Calculated properties

* KAu2PO4 (space group I-42m): r2SCAN formation energy -1.30 eV/atom
* orthorhombic HfZrMo6N8 (space group Fmmm, No. 69): SevenNet-0 (machine-learned potential) formation energy -0.64 eV/atom
* orthorhombic Hf2ZrGeSe8 (space group Cmmm, No. 65): PBEsol formation energy -0.86 eV/atom
* rhombohedral LaPt12B6 (space group R-3m, No. 166): PBEsol formation energy -0.34 eV/atom
* orthorhombic La2AuCu (space group Pmc21, No. 26): r2SCAN+D3(BJ) formation energy -0.50 eV/atom
* tetragonal V2Ni2Au (space group P4/mbm, No. 127): HSE06 (remark: doubtful: it includes the strain energy of another functional's geometry) formation energy 0.01 eV/atom
* tetragonal CaMgAuSi2 (space group I-4m2, No. 119): r2SCAN-L formation energy -0.45 eV/atom
* tetragonal La5As4Bi (space group I4/mmm, No. 139): WC (remark: doubtful: it includes the strain energy of another functional's geometry) formation energy -1.42 eV/atom
* monoclinic Ba2Mg6Si2Ge (space group Cm, No. 8): PBEsol formation energy -0.29 eV/atom
* orthorhombic Ca8Zn6CdIn (space group Cmmm, No. 65): r2SCAN formation energy -0.29 eV/atom
* orthorhombic ScInAl2N4 (space group Cmmm, No. 65): HSE06 formation energy -0.91 eV/atom
* tetragonal ordered BaSe0.8Te0.2 (space group I4/m, No. 87): AM05 (remark: doubtful: it includes the strain energy of another functional's geometry) formation energy -1.95 eV/atom